We ran DFT (PBEsol) on Rh7Al in Fm-3m and found that its K<sub>0</sub> is 274 GPa.